Calculated properties

- gas-phase reaction Nb(NtBu)Br3 → Nb(NtBu)Br2 + Br: PBE0-D3(BJ) reactant Nb-Br distance to the leaving group 2.441 Å, total Wiberg-Mayer bond order to the leaving ligand 0.95, relaxed bond force constant k_relaxed for the bond that dissociates 209 N/m, q_Bader(LG), reactant (LG = leaving group) -0.53 e, bond snapping energy (electronic, unrelaxed fragments) 415 kJ mol⁻¹